DFT results

We ran r2SCAN on rhombohedral Sc-Ni-Rh-Cu compound Sc4Ni2RhCu (R-3m) and found that its zz component of the Ni electric-field-gradient tensor in its principal axis system is -0.61 ×10²¹ V/m², its Ni quadrupolar asymmetry parameter ηQ is 0.00, its magnitude of the Ni quadrupole coupling constant is 2.38 MHz, its maximum nickel nuclear quadrupole resonance (NQR) frequency is 1.19 MHz, its zz component of the Cu electric-field-gradient tensor in its principal axis system is 0.11 ×10²¹ V/m² and its Cu quadrupolar asymmetry parameter ηQ is 0.00.